Simulation summary

[LC-ωPBE] a Si dangling bond (backed by two C and one O) near the interface of SiO2 on 3C-SiC(001), 0.8 Å into the 3C-SiC from interface 1, total charge 0, reaction: Si• + H2 → Si-H + H (remark: one path at one site in one model; may include a change elsewhere in the stack; the products have a lower arrangement; the same calculation in HSE06 missed its lab check): reverse barrier = 0.12 eV
[r2SCAN ΔSCF on HSE06 geometries] amorphous InGaZnO₄ with an amorphous Al₂O₃ overlayer, O atom (bonded to 1 H at 1.00 Å, 1 Ga at 1.90 Å and 1 Zn at 1.95 Å; bonded to the added H; 1.5 Å into the amorphous InGaZnO4 from the interface) at an O vacancy with added 2 H (charge +2; 1.7 Å into the amorphous InGaZnO4 from the interface) in a stack (remark: atoms' shifts narrowly missed their lab check; one small model of the interface): core-level O 1s binding-energy shift (relative to the same atom without the defect) = 2.70 eV
[rev-vdW-DF2//r2SCAN+rVV10] chlorinated m-HfO₂(1̄11), Cl areal density 9.2 × 10¹⁴ cm⁻², ligand transfer Cl* + Hdmae → dmae* + HCl (dmae = 2-dimethylaminoethoxide), which hands dmae to a top Hf atom (originally bonded to 4 O and 3 Cl), 1.31 nm² supercell (remark: not checked against measurements; a far lower form of the product probably exists; includes the strain of a crowded layer): reaction energy (from the separated reactants to the separated products) = -0.55 eV, reaction energy (from the separated reactants to the adsorbed products, before desorption) = -0.84 eV, desorption energy of the gaseous product = 0.28 eV
[r2SCAN with a full core hole] a-InGaZnO (In:Ga:Zn = 4:1:1), O atom (of a hydroxyl; neighbours In at 2.21 Å (which has 6 O), In at 2.25 Å (6 O), In at 2.30 Å (6 O); H at 1.018 Å; 1.02 Å from the defect) at interstitial H (charge +1; as a hydroxyl; nearest metals In at 2.5 Å, In at 2.6 Å, In at 2.6 Å, In at 2.7 Å and Ga at 2.8 Å), smeared by 1 eV, energy axis anchored to the peak position measured for ZnO (remark: not checked against measurements; a learned potential made the glass): peak cross-section of the O K-edge absorption (1st of 2 peaks) = 0.90 Mb, peak cross-section of the O K-edge absorption (2nd of 2 peaks) = 1.29 Mb
[r2SCAN] a-InGaZnO (In:Ga:Zn = 1:3:2), O atom (bonded to 1 Ga and 2 Zn; 3.18 Å from the defect) at an O vacancy with one H 3.8 Å away (charge -1; as H on metal; the missing O was bonded to 3 Ga; the metals nearest to the vacant site are Ga at 1.4 Å, In at 2.1 Å, Zn at 2.4 Å, Ga at 3.3 Å and Ga at 3.4 Å) (remark: such values missed their lab check; a learned potential made the glass; metals trap two of the electrons, and in HSE06 such forms are almost never as stable as charge +1): quadrupole coupling C_Q of ¹⁷O = 5.78 MHz, field-gradient asymmetry η = 0.54
[r2SCAN with a full core hole] amorphous Ga2O3, O atom (neighbours Ga at 1.81 Å (which has 4 O), Ga at 1.86 Å (5 O), Ga at 2.08 Å (4 O); 2.18 Å from the defect) at an O vacancy (charge 0; the missing O was bonded to 3 Ga; nearest metals Ga at 1.4 Å, Ga at 1.7 Å, Ga at 2.3 Å, Ga at 3.0 Å and Ga at 3.6 Å), 1 eV broadening, energy scale calibrated to ZnO's measured peak (remark: such values missed their lab check; a learned potential made the glass): onset of the O K-edge absorption (where the cross-section reaches 0.25 Mb) = 531.99 eV, centroid of the O K-edge absorption (over 528 to 548 eV) = 538.82 eV, peak energy of the O K-edge absorption (1st of 4 peaks) = 534.2 eV, peak energy of the O K-edge absorption (2nd of 4 peaks) = 535.3 eV, peak energy of the O K-edge absorption (3rd of 4 peaks) = 538.7 eV, peak energy of the O K-edge absorption (4th of 4 peaks) = 545.6 eV
[r2SCAN+rVV10] shorted metal-ferroelectric-metal structure of Pca2_1 Hf₀.₅Zr₀.₅O₂(111) with Ru(0001) as top and bottom electrodes, 6 cation planes thick, ordered alloy, hcp Ru strained to fit the film, abrupt single-domain model, polarization counted from cubic fluorite, with Ge in place of all the outermost cations at its top interface (remark: not checked against measurements; such voltages were far off in lab checks, mostly with the wrong sign): built-in voltage (top electron barrier minus bottom, at zero displacement field) = 0.46 V
[optB86b-vdW on r2SCAN geometries] hexagonal Zr (P6₃/mmc), substitutional Na atom (remark: not checked against measurements): solution energy (against bulk Na) = 1.62 eV
[HSE06] a Ge vacancy near the interface of SiO2 on relaxed Si0.25Ge0.75(001), 2.1 Å into the Si0.25Ge0.75 from interface 2, at a site bonded to 2 Ge + 2 Si (remark: one site in one model; the carrier is trapped on other atoms nearby; not converged with the cell's size; this method missed its lab check): transition level above valence band of Si0.25Ge0.75 (0/-1) = 0.15 eV, transition level below conduction band of Si0.25Ge0.75 (0/-1) = 0.68 eV, transition level above valence band of amorphous SiO2 (0/-1) = 4.53 eV, transition level below conduction band of amorphous SiO2 (0/-1) = 2.95 eV, transition level above valence band of Si0.25Ge0.75 (-1/-2) = 0.54 eV, transition level below conduction band of Si0.25Ge0.75 (-1/-2) = 0.29 eV
[r2SCAN+rVV10] a shorted capacitor of polar (Pca21) HfO2 (001) between W(110) electrodes, 8 cation planes thick, bcc W strained to fit the film, abrupt single-domain model, polarization counted from cubic fluorite, with 1/2 O removed for each outermost cation at its top interface, polarized toward the top interface, at the interface that the polarization points toward (remark: not checked against measurements; the film reconstructed here): distance from the film's outermost cations to the electrode's first plane = 2.46 Å, buckling of the electrode's first plane = 0.31 Å, Bader charge of the nearer half of the electrode = -2.67 e/nm², mean Bader charge of the film's outermost O = -1.28 e, greatest height of the film's O beyond its outermost cations = 0.72 Å
[r2SCAN ΔSCF on r2SCAN+rVV10 geometries] α-cristobalite SiO₂(101) surface with 4.9 OCH₃ groups per nm², Si atom (in C3H9Si; bonded to 3 C, and to O of the surface) of reacted SiMe3(NMe2) (split into C3H9Si (on O) and C3H9N (with CH3 from the slab, with no bond to the surface)), adsorption density 0.61 nm⁻² (remark: its lab check passed, but had no case like this; other products may be lower): core-level Si 2p3/2 binding energy (from the vacuum level of the adsorbate-free surface, calibrated to one measured line) = 105.54 eV, core-level Si 2p3/2 binding-energy shift (relative to the substrate's own line) = -2.07 eV, initial-state part of the Si 2p3/2 shift (relative to the substrate's own line) = -1.73 eV, final-state (screening) part of the Si 2p3/2 shift (relative to the substrate's own line) = -0.34 eV
[HSE06+D3(BJ)] O-vacancy–2H complex near the interface of an amorphous Al₂O₃ overlayer on monolayer MoS₂, 1.5 Å deep in a-Al₂O₃, measured from interface 1 (remark: one site in one model; includes a wider rearrangement of the stack; a lower structure may be missing; not checked against measurements): binding energy (positive if bound) relative to 2 free H atoms (charge +2 before and after) = 4.56 eV, binding energy (positive if bound) relative to 2 free H atoms (Fermi level at the CBM of monolayer MoS2) = 4.56 eV
[HSE06] an adatom of Au on free-standing monolayer WSe2 (2H) under 2% biaxial tension (remark: such sites, shapes and spins missed their lab check): height of the Au atom above the sheet's outer atomic plane (charge 0) = 2.38 Å, Bader charge of the Au atom (charge 0) = -0.12 e, net spin moment (charge -1) = 0.0 μB, distance from the Au atom to its nearest neighbour, Se (charge -1) = 2.96 Å, height of the Au atom above the sheet's outer atomic plane (charge -1) = 2.29 Å, Bader charge of the Au atom (charge -1) = -0.43 e
[BEEF-vdW on rev-vdW-DF2 geometries] bare TiN(100), ordered monolayer of the carboxylic acid C7HF5O2 (R-COOH → RCOO* + ½ H2, R = pentafluorophenyl) (remark: this kind of calculation missed its lab check): packing density with the lowest energy per molecule (out of 2.8, 3.2 and 3.74) = 3.74 molecules/nm²
[r2SCAN] a-InZnO (In:Zn = 1:3), O atom (bonded to 4 Zn; 2.97 Å from the defect) at an O vacancy with one H 2.2 Å away (charge -1; as H on metal; the missing O was bonded to 1 In and 3 Zn; the metals nearest to the vacant site are Zn at 1.6 Å, In at 1.9 Å, Zn at 2.1 Å, Zn at 2.2 Å and Zn at 3.2 Å) (remark: not checked against measurements; a learned potential made the glass; the structure isn't a minimum in HSE06; it may ionize in a larger cell; metals trap two of the electrons, and in HSE06 such forms are almost never as stable as charge +1; without the cell's charged background, about 0.2 eV higher per unit of positive charge; with the core hole its sign may differ): initial-state O 1s binding-energy shift (relative to its element's mean in the defect-free film) = -0.14 eV, initial-state O 1s binding-energy shift (relative to the same atom without the defect) = -0.11 eV
[r2SCAN+rVV10] bare Cu(111), C atom (bonded to 3 H and C; one of 6 alike) of intact adsorbed Mo(NtBu)2(NMe2)2, coverage 0.67 per nm²: bond length C-H = 1.09 Å, bond length C-C = 1.53 Å, height above the adsorbate-free surface's top heavy atom = 4.9 Å
[HSE06 on r2SCAN geometries] a-InGaO (In:Ga = 2:1), O atom (bonded to 3 In at 2.07 to 2.14 Å), no defects, quench #5 (remark: such values missed their lab check; a learned potential made the glass): quadrupole coupling C_Q of ¹⁷O = 5.71 MHz
[TASK on r2SCAN geometries] 4H-SiC (P63mc) doped with 3.8×10²⁰ cm⁻³ Bi (0.781% of the Si sublattice), periodically repeated neutral dopants, k site coordinated by 4 C, r2SCAN lattice constants of the pristine host, site symmetry 3m, no SOC (remark: not checked against measurements; another form is close in energy, and other methods may prefer it): calculated mean energy of the majority-spin Bi s level in the gap (above the valence band edge) = 2.62 eV, calculated bottom of the majority-spin Bi s level in the gap (above the valence band edge) = 2.38 eV, calculated top of the majority-spin Bi s level in the gap (above the valence band edge) = 2.74 eV, filling of the majority-spin Bi s level in the gap = 91 %, share on Bi of the majority-spin Bi s level in the gap = 31 %
[RPBE on rescaled r2SCAN geometries] hexagonal ZrB₂ (P6/mmm), Cl bound to the B vacancy, Cl coordination: 3 B + 6 Zr, incl. E_f of the B vacancy, μ_Cl from Cl₂(g), μ_B from elemental B (remark: not checked against measurements): solution energy (without zero-point energy) = 7.99 eV, solution energy (with zero-point energy from r2SCAN) = 8.02 eV
[ωB97M-V/SMD//B3LYP-D4 with no outer waters and a literature proton hydration energy] the aqueous equilibrium [Hf(C6H6O7)(H2O)5]²⁺ ⇌ [Hf(C6H5O7)(H2O)5]⁺ + H⁺, ligand, in any protonation state: citrate (remark: this method missed its lab check; the method's mean absolute error on like measurements is 4.1 log units): pKa at 25 °C = -4.1, standard Gibbs energy of reaction at 25 °C = -23.2 kJ/mol
[RPBE] Ga dangling bond back-bonded to three N atoms near the SiO₂/GaN(11̄00) interface, 0.7 Å into the GaN from interface 2, total charge 0, reaction: Ga• + H2O → Ga-OH + H (remark: one path at one site in one model; not checked against measurements): energy of the final state relative to the neutral dangling bond alone and H2O in the gas = 2.14 eV
[r2SCAN] zinc-blende BP, Al interstitial, +2 charge state with 1 unpaired e⁻ (remark: the force constants are rough; sensitive to a small gap between the defect's levels): stretching force constant between Al and B (the 4 nearest B) = 8.8 eV/Å², stretching force constant between Al and P (the 6 nearest P) = 6.3 eV/Å²
[PBEsol] Si0.5Ge0.5(100), with OH on each dimer's Si and H on its Ge, on alternate sides of the row, band of the rock of CH3 bonded to N (the 3rd highest in wavenumber of 3 such; 6 modes per cell) at the reacting site after the step O-H* + Hf(NMe2)4 → O-Hf(NMe2)3* + HNMe2, 1.2 nm² cell (remark: not checked against measurements; one random arrangement of the alloy; the product may have lower forms): infrared intensity (per cell, field normal to the surface) = 1.7 km/mol
[rev-vdW-DF2] CH₃CH(CH₂)CH₃* on Al/Cu-terminated θ-CuAl₂(101), supercell area of 1.41 nm²: work function (2.8 per nm²) = 4.08 eV, mean Bader charge per adsorbate (2.8 per nm²) = -0.69 e, work function (3.6 per nm²) = 4.01 eV, mean Bader charge per adsorbate (3.6 per nm²) = -0.68 e, work function (4.3 per nm²) = 3.96 eV, mean Bader charge per adsorbate (4.3 per nm²) = -0.68 e
[r2SCAN ΔSCF on r2SCAN+rVV10 geometries] Cl-capped Si(111) with Cl bonded 1:1 to the top-layer Si atoms, C atom (in C4H10AlO; bonded to H, O and 2 C) of reacted AlMe2(OiPr) (split into C4H10AlClO (with Cl from the slab, with no bond to the surface) and CH3 (on Si)), adsorption density 0.87 nm⁻² (remark: its lab check passed, but had no case like this; other products may be lower): core-level C 1s binding energy (from the vacuum level of the adsorbate-free surface, calibrated to one measured line) = 291.18 eV
[DLPNO-CCSD(T)/CBS//B3LYP-D4 plus ωB97M-V/SMD solvation] Si-C bond oxidation of Si(OH)F₂-CH₂SiH₃ (cluster model for SiC or SiCO) by aqueous H₂O₂, explicit solvation by 3 extra waters, 1 molar etchant, oxidation in more than one elementary step (remark: this method missed its lab check; the change with temperature is unreliable): log10 of the Eyring rate per bond in s⁻¹ (80 °C, 1 mol/L of etchant) = -8.3
[r2SCAN + harmonic transition-state theory] V_O near the HfO₂/Si(001) interface, 6.5 Å into the amorphous HfO2 from interface 1, the upper (001) face of Si against HfO2, total charge +1, reaction: H in the O vacancy → the vacancy + H on a nearby anion (remark: one path at one site in one model; only H's modes are counted; no tunnelling; not checked against measurements): kinetic isotope effect on the forward rate, hydrogen over deuterium (at 125 °C) = 1.7, kinetic isotope effect on the forward rate, hydrogen over deuterium (at 400 °C) = 1.5
[DD-r2SCAN] wurtzite AlN (P63mc), Mg on Al's site next to a vacancy of Al, net spin 2 μB at charge 0 and 3 μB at charge -1 (remark: the spin is unsure; may be a broken-symmetry spin state): mass-weighted displacement ΔQ between the charge states (0/-1) = 1.20 amu^½ Å, largest displacement of an atom between the charge states (0/-1) = 0.15 Å
[HSE06 on r2SCAN geometries] amorphous In-Ga-Zn oxide (In:Ga:Zn = 2:1:3), O atom (bonded to 3 In; 2.93 Å from the defect) at an O vacancy holding two H (charge 0; as two H on metals; the missing O was bonded to 1 Ga and 3 Zn; nearest metals Zn at 1.9 Å, Zn at 2.0 Å, Zn at 2.5 Å, Ga at 3.2 Å and Zn at 3.3 Å) (remark: such values missed their lab check; a learned potential made the glass): quadrupole coupling C_Q of ¹⁷O = 5.49 MHz
[r2SCAN] a-GaZnO (Ga:Zn = 5:1), O atom (bonded to 2 Ga and 1 Zn; 3.62 Å from the defect) at an O vacancy (charge +2; the missing O was bonded to 3 Ga; nearest metals Ga at 1.8 Å, Ga at 2.4 Å, Ga at 2.6 Å, Ga at 2.9 Å and Ga at 3.3 Å) (remark: not checked against measurements; a learned potential made the glass; includes a lasting rearrangement of the glass; without the cell's charged background, about 0.2 eV higher per unit of positive charge; with the core hole its sign may differ): initial-state O 1s binding-energy shift (relative to its element's mean in the defect-free film) = 0.13 eV, initial-state O 1s binding-energy shift (relative to the same atom without the defect) = -0.01 eV
[PBEsol] layered hexagonal (held flat) AlN with Zn on 25% of the cation sites and Mo on 8.33% of the cation sites, stress-free, one quasi-random Al32Zn12Mo4N48 cell (remark: not checked against measurements; an electronic state is unsure): lattice constant a = 3.341 Å, lattice constant c = 4.315 Å
[LAK on r2SCAN geometries] P-4m2 phase of InAlP₂ with germanium substituted for 3.12% of its indium atoms (3.4×10²⁰ dopants per cm³), long-range-ordered alloy, regularly spaced neutral dopants, constrained to the pristine r2SCAN cell, no SO coupling (remark: not checked against measurements): shift of the valence band edge on doping (aligned at the host's cores) = -0.012 eV, spectral weight kept by the valence band edge = 99 %, share of the valence band edge on Ge = 0.1 %, spin splitting of the valence band edge (minority minus majority) = 0.006 eV, shift of the conduction band edge on doping (aligned at the host's cores) = -0.033 eV, spectral weight kept by the conduction band edge = 96 %